First-principles data

Calculations on the reaction Si-O + HF → Si-F + H-O of one molecule with one Si-O bond in Zn₂SiO₄ in the amorphous state (at one 1.61 Å bond picked as typical, with the attacked Si bonded to 4 O, and the leaving O to 1 Si and 2 Zn at angles of 130° and 139° to the bond) with PBE0-D3(BJ) on r2SCAN+rVV10 geometries (remark: a learned potential made the glass) yield a calculated band gap E_g at Γ of the pristine host (no molecule present) of 4.85 eV.
With r2SCAN+rVV10, we obtain for 6.25 cat% Al-doped polar orthorhombic HfO₂ (Pca21) with charge-compensating vacancies on 1.56% of the oxygen sites and dopants sequentially filling neighboring cation layers perpendicular to the c axis (stress-free, Hf30Al2O63 cell) (remark: not checked against measurements) a bulk modulus K (VRH) of 210 GPa and a modulus of rigidity (Hill average) of 108 GPa.